monoclinic Sc4BBrCl4 (No. 12), neutral B on the Cl site (4-fold site), supercell size: 30 atoms, reference: pure elements by HSE (remark: doubtful: it includes the strain energy of another functional's geometry) -> ΔEf 4.96 eV